Calculated properties

Compound; Space group; Case; Functional; Remark; Specific surface energy [J/m^2]
SnF2; P41212; (001) surface, 6.4 Å film; RPBE; doubtful: it includes the strain energy of another functional's geometry; 0.27